SrHfPd2 (P4/mmm, tetragonal) was studied in PBEsol, where its compression modulus equals 84 GPa.
KNa2ZnH5 (Immm, orthorhombic) was studied in AM05, where its electron effective mass equals 0.35 m0.
Within PBEsol, TiSi5C6 (P3m1, trigonal) (remark: without LO-TO splitting) is found to have a highest phonon wavenumber at q = 0 (without LO–TO splitting) of 900 1/cm.
Within r2SCAN+D3(BJ)-ATM, Ca5Se4Te (I4/m, tetragonal) (-3% biaxial strain parallel to (001)) (remark: without LO-TO splitting) is found to have a highest phonon wavenumber at q = 0 (without LO–TO splitting) of 249 1/cm.
Within LDA (VWN)+SOC, Y2NiMg (P4/mmm) (on the lattice of Y2NiZn) (remark: doubtful) is found to have a mean magnitude of the group velocity on the Fermi surface of 3.774 10⁵ m/s.
CaAu2Al (P63/mmc) was studied in PBEsol, where its formation energy from the elements equals -0.67 eV/atom.
Within HSE06, Pd3Cu (I4/mmm, tetragonal) is found to have a density of electronic states g(E) within roughly 0.2 eV on either side of the Fermi level of 0.728 states/eV per atom and a mean magnitude of the group velocity on the Fermi surface of 4.065 10⁵ m/s.
NaAg3SiSe4 (P-43m) was studied in LDA, where its cell volume per atom equals 27.8 Å³ per atom.
Within vdW-DF2, Ta2W2Ru (I4/mmm, tetragonal) is found to have a density of electronic states g(E) within roughly 0.2 eV on either side of the Fermi level of 0.827 states/eV per atom.
Within r²SCAN, wurtzite indium antimonide (under +3.6% shear between [1-100] and [0001]) is found to have a mean NN distance of 2.829 Å, a smallest first-neighbour distance of indium of 2.828 Å and a largest In–ligand distance in the first coordination shell of 2.847 Å.
Ga7NP6 (R3m, rhombohedral) was studied in PBE0-1/3, where its calculated direct band gap equals 1.511 eV.
Within PBEsol, MgAu2Al (Cm, monoclinic) is found to have a cell volume per atom of 16.8 Å³ per atom.
Au2Al (C2/m, monoclinic) was studied in HSE06, where its lowest optical-branch frequency at the BZ center (negative for an imaginary mode) equals 51.82 1/cm.
BaSr5S2Se4 (C2/m, monoclinic) was studied in HISS, where its calculated band gap E_g equals 3.40 eV.
Ti6In2O (P-3m1, trigonal) was studied in r²SCAN (remark: without LO-TO splitting), where its highest phonon wavenumber at q = 0 (without LO–TO splitting) equals 454 1/cm.
Within r²SCAN, Ta5Sn (Cmmm, orthorhombic) is found to have a density of electronic states g(E) within roughly 0.2 eV on either side of the Fermi level of 0.621 states/eV per atom, a Drude plasma energy ħω_p averaged over directions of 3.435 eV and an orientationally averaged ρλ figure of merit of 18.44 10⁻¹⁶ Ω m².